## zircon-type ZrSiO4, H_i-La_Zr, most stable geometry for each charge state
DFT-HSE06 results
remark: the pair may not be bound; not checked against measurements
algebraically smallest eigenvalue of Pij, the elastic dipole tensor, in the -2 charge state with EF at the valence-band edge (positive if the crystal expands): 26.2 eV
elastic dipole P_mid (intermediate eigenvalue, positive for outward expansion of the crystal), charge -2, EF = VBM: 29.1 eV
maximum principal elastic dipole, charge -2, EF − E_VBM = 0 (positive for expansion): 33.3 eV

## tetragonal GeO2, V_O-Ga_Ge, most stable geometry for each charge state
DD-r2SCAN results
remark: not checked against measurements
algebraically smallest eigenvalue of Pij, the elastic dipole tensor, in the +1 charge state with EF at the valence-band edge (positive if the crystal expands): -0.9 eV
elastic dipole P_mid (intermediate eigenvalue, positive for outward expansion of the crystal), charge +1, EF = VBM: 8.8 eV
maximum principal elastic dipole, charge +1, EF − E_VBM = 0 (positive for expansion): 12.8 eV